Compound & Case & Functional & Remark & Result \\
\hline
Σ85 (13 1 0)[001] symmetric tilt grain boundary in bcc Mo & - & r²SCAN + Landauer transport & this method missed its lab check; may not be converged & area-specific resistance 0.286 fΩ m²; mean electron reflection probability 26.1 %; area-normalized Landauer conductance 0.9132 ×10¹⁵ S/m² \\
hcp Ru(0001) / 4 atomic planes of hcp Ti(0001) / fcc Rh(111) junction & bottom-up layer order, 16:13:16 surface meshes in the common cell, largest strain 1.2%, in-plane misorientation of close-packed rows 14° between layers 1 and 2 and 14° between layers 2 and 3 & r²SCAN + Landauer transport & this method missed its lab check on sharp joins of pure metals; an idealized interface & area-specific resistance 2.11 fΩ m²; electron reflection coefficient R (mean), bottom Ru side incidence 77.6 %; ⟨R⟩ for electrons impinging from the top Rh lead 82.7 %; area-normalized Landauer conductance 0.3796 ×10¹⁵ S/m² \\
Σ15 (5-12)[11-2] symmetric tilt grain boundary in fcc Ir & - & LAK + Landauer transport & the same calculation in r2SCAN missed its lab check & area-specific resistance 0.530 fΩ m²; mean electron reflection probability 51.6 %; area-normalized Landauer conductance 0.9725 ×10¹⁵ S/m² \\
asymmetric 85° grain boundary (3 2 -5)/(-2 1 -13) in D023 Al3Zr & - & PBEsol + Landauer transport & the same calculation in r2SCAN missed its lab check on pure metals' clean boundaries; a form of nearly equal energy has another resistance & area-specific resistance 2.92 fΩ m²; average electron reflection coefficient, incident from the (3 2 -5) grain 57.5 %; average electron reflection coefficient, incident from the (-2 1 -13) grain 48.1 %; area-normalized Landauer conductance 0.1812 ×10¹⁵ S/m² \\
the asymmetric 47° grain boundary (-3 7 -6)/(-3 1 -6) in C11b MoSi2 & - & PBEsol + Landauer transport & the same calculation in r2SCAN missed its lab check on pure metals' clean boundaries; a lower structure may exist; sensitive to the cell, as the crystal has few channels & area-specific resistance 26.6 fΩ m²; average electron reflection coefficient, incident from the (-3 7 -6) grain 78.0 %; average electron reflection coefficient, incident from the (-3 1 -6) grain 80.3 %; area-normalized Landauer conductance 0.02980 ×10¹⁵ S/m² \\
CsCl-type RuAl(110) with 3.2 C/nm² at its interface with another CsCl-type RuAl(110) & lower layer first, close-packed rows parallel & LAK + Landauer transport & the same calculation in r2SCAN missed its lab check on sharp joins of pure metals; an idealized interface; a lower structure may exist & area-specific resistance 0.513 fΩ m²; mean electron reflection probability 41.0 %; area-normalized Landauer conductance 0.7996 ×10¹⁵ S/m² \\
the hcp Ru(0001) / 14.7 O atoms per nm² / CsCl-type NiAl(110) junction & listed from the bottom up, matched at 13:7 surface cells, strained by up to 1.1%, close-packed rows parallel & LDA + Landauer transport & the same calculation in r2SCAN missed its lab check on sharp joins of pure metals; an idealized interface; its magnetic state is unsure; a lower structure may exist & area-specific resistance 2.70 fΩ m²; electron reflection coefficient R (mean), bottom Ru side incidence 83.0 %; average reflection probability of electrons arriving from the overlying NiAl 72.2 %; area-normalized Landauer conductance 0.2874 ×10¹⁵ S/m² \\
the Σ75 (7-51)[11-2] symmetric tilt grain boundary in rock-salt TiN & - & r²SCAN + Landauer transport & this method missed its lab check on pure metals' clean boundaries; may not be converged & area-specific resistance 0.798 fΩ m²; mean electron reflection probability 50.1 %; area-normalized Landauer conductance 0.6280 ×10¹⁵ S/m² \\